DFT results

According to PBE, Ho₃Pd₃GaGe₂ (P6̄2m) (remark: 4f moments left out) has a magnetic moment of 0.00 μB per atom.
At the r²SCAN+U level, Na₂Mn₃(AsO₄)₃ (C2/c) shows a density of 4.27 g/cm³, an energy above competing phases of -17 meV/atom and a states at Fermi level of 0.08 per eV per atom.
According to r²SCAN, Cs₃AgPb₄ (Pmmn) has a density of 6.01 g/cm³, an energy above competing phases of -6 meV/atom and a cohesive energy of 2.36 eV/atom.
At the r²SCAN+U level, Rb₃TiCl₂F₄ (P4/mmm) shows a formation energy of -2.99 eV per atom.
According to r²SCAN, KGd₂Cl₄F₃ (Cmmm) has a calculated least direct gap of 3.81 eV.
According to r²SCAN+U+rVV10, rhombohedral BiFeO₃ has a formation energy of -1.55 eV per atom.
According to r²SCAN+rVV10, α-MoCl₃ has a largest atomic moment of 1.63 μB, a magnetisation of 0.00 T and a lead of parallel spins over the best other order of -209 meV per magnetic atom.
According to r²SCAN+U, LiNiO₂ (I4₁/amd) (remark: the magnetic order is undecided) has a largest atomic moment of 0.95 μB, a magnetisation of 0.00 T, a size of the spin polarisation at Fermi level of 0.0 % and a lead of parallel spins over the best other order of -4 meV per magnetic atom.
At the HSEsol level, KCu₂NbS₄ (Ama2) shows a magnetic moment of 0.00 μB per atom.
At the HSE06 level, IrTe₂Cl (Pca2₁) shows a calculated band gap of 1.92 eV.
At the r²SCAN level, SrCuTeF (P4/nmm) shows a magnetic moment of 0.00 μB per atom.
According to PBE0, perovskite KVF₃ has a calculated least direct gap of 4.62 eV and a density of 3.43 g/cm³.